[r2SCAN meta-GGA] wurtzite manganese(II) oxide: Weiss temperature = -1150 K [experiment: MnO (fcc, Fm-3m): Curie-Weiss temperature = -610 K]
[r²SCAN+U] Na2Ba6Mn2Ta2O17 in P-3m1: Weiss temperature = -2.9 K